Computed values

Within DFT (r2SCAN), Be₃(BO₃)F₃ (space group Cmc2₁) is found to have a volume of 12.9 Å³/atom.